Task: estimate the r2SCAN result for V6ScO8 (I-42m).
Answer: shear modulus μ 86 GPa and modulus of elasticity in tension 220 GPa

Q: What does r2SCAN give for RbBC8 (P-62m)?
A: The shear modulus μ is 62 GPa and the modulus of elasticity in tension is 150 GPa.

Task: estimate the r2SCAN result for W2ZrB4 (Immm).
Answer: shear modulus μ 220 GPa and modulus of elasticity in tension 534 GPa

Task: estimate the r2SCAN result for AgZn2P2O8 (I4cm).
Answer: shear modulus μ 25 GPa and modulus of elasticity in tension 68 GPa